CoCuAgAl2 [Cmcm] | DFT-LDA (remark: doubtful: it includes the strain energy of another functional's geometry) | E_mix (ref. CoCu₂Al₂ and CoAg₂Al₂, both I4/mmm): 27.77 meV atom⁻¹